DFT results

low-density a-InGaZnO₄ (ρ = 4.75 g/cm³), O atom (of a hydroxyl; neighbours Ga at 1.83 Å (which has 4 O), Zn at 2.01 Å (4 O); H at 0.975 Å; 0.97 Å from the defect) at interstitial H (charge -1; as a hydroxyl; nearest metals Ga at 2.3 Å, Zn at 2.4 Å, In at 2.6 Å, Zn at 2.9 Å and In at 3.0 Å) | HSE06 on r²SCAN geometries (remark: such values missed their lab check; a learned potential made the glass; metals trap two of the electrons, and in HSE06 such forms are almost never as stable as charge +1; the sign means little, as η is near 1) | ¹⁷O QCC (C_Q) 5.30 MHz | quadrupolar asymmetry parameter ηQ 0.97